Simulation summary

Compound & Case & Method & Remark & Result \\
\hline
a Si dangling bond (backed by two Si and one O) near the interface of HfO2 on Si(001) & 0.6 Å into the Si from interface 2, the lower (001) face of Si against HfO2, total charge -1, reaction: Si-H → H in one of that atom's back bonds & r2SCAN + harmonic transition-state theory & one path at one site in one model; a carrier stays in the bands, so the reacting atoms have another charge; only H's modes are counted; no tunnelling; the same calculation in HSE06 missed its lab check & forward-rate isotope ratio, H over D, at T = 125 °C 1.9; forward-rate isotope ratio, H over D, at T = 400 °C 1.6 \\
As DB (neighbors: 2 Ga, 1 Al) near the Al$_{2}$O$_{3}$/GaAs(001) interface (As-terminated GaAs) & 1.0 Å into the GaAs from interface 2, the lower As-terminated (001) face of GaAs against Al2O3, total charge +1, reaction: among the atoms of As-H, a step that breaks As-H and forms As-H and As-As & r2SCAN + harmonic transition-state theory & one path at one site in one model; a more direct path may be much lower; only H's modes are counted; no tunnelling; not checked against measurements & forward-rate isotope ratio, H over D, at T = 125 °C 1.9; forward-rate isotope ratio, H over D, at T = 400 °C 1.6; reverse-rate isotope ratio, H over D, at T = 125 °C 2.8; reverse-rate isotope ratio, H over D, at T = 400 °C 1.9 \\